Q: What does HISS give for the H_{i}–H_{i} complex in monoclinic HfO2 (spin magnetic moments of 0 and 1 μB in charge states +2 and +1, respectively) (remark: one charge is never the lowest (negative U); the pair isn't bound at some charges; such values missed their lab check)?
A: The relaxation energy (charge +2, from the geometry of charge +1) is 1.11 eV, the Huang Rhys factor (charge +2, from the geometry of charge +1) is 27, the effective phonon energy (charge +2, along the +2/+1 configuration coordinate) is 34 meV and the effective phonon energy (charge +1, along the +2/+1 configuration coordinate) is 31 meV.